DFT results

pyrrole adsorbed on bare Cu(111), associative (non-dissociative) adsorption at 1.14 nm⁻² / r²SCAN+rVV10 / minimum C-Cu distance between adsorbate C and surface Cu: 2.50 angstrom / largest C-C bond length change upon adsorption: 0.013 angstrom